Computed values

Ca2AuPb in P4/mmm
functional: r²SCAN
formation enthalpy: -0.75 eV atom⁻¹

Rb8Hf4AsF21 in P3m1
functional: r²SCAN
formation enthalpy: -3.45 eV atom⁻¹